| formula | case | theory | remark | quadrupole coupling C_Q of ¹⁷O [MHz] | field-gradient asymmetry η |
|---|---|---|---|---|---|
| InGaZnO₄ (amorphous, quench rate = 270 K/ps) | O atom (bonded to 1 In, 2 Ga and 1 Zn; to 1 In, 1 Ga and 1 Zn without the defect; 3.31 Å from the defect) at interstitial H (charge +1; as a hydroxyl; nearest metals Ga at 2.5 Å, In at 2.7 Å, Zn at 3.0 Å, In at 3.2 Å and Ga at 3.6 Å) | r2SCAN | such values missed their lab check; a learned potential made the glass | -4.39 | 0.87 |